orthorhombic Li2Cu7Zn3 (Fmmm) by r2SCAN -> magnetization M 0.00 μB per atom
Hg2SnGeAs4 (I-4), (123) surface by r2SCAN+rVV10 -> surface formation energy 0.66 J m⁻²
cubic Fe5Co3 (Im-3m) by r2SCAN -> enthalpy of formation -0.18 eV atom⁻¹
tetragonal PbLa2S4 (I-42d) by r2SCAN -> mean atomic volume 24.5 Å^3/atom